compound & method & remark & result \\
\hline
GaSb$_{0.8125}$As$_{0.1875}$/GaSb$_{0.625}$As$_{0.375}$, coherently strained to (001)-oriented InP & HSE06 + spin-orbit coupling & - & conduction band offset ΔE$_{c}$ (positive if lower in the first layer) -0.146 eV; valence band offset ΔE$_{v}$ (positive if lower in the second layer) 0.164 eV; theoretical band gap E$_{g}$ of the first layer 0.630 eV; theoretical band gap E$_{g}$ of the second layer 0.648 eV \\
BiInO$_{3}$/LaLuO$_{3}$, coherently strained to (001)-oriented LaLuO$_{3}$ & a dielectric-dependent hybrid + spin-orbit coupling & this method failed a lab check: barrier for electrons & conduction band offset ΔE$_{c}$ (positive if lower in the first layer) 2.783 eV \\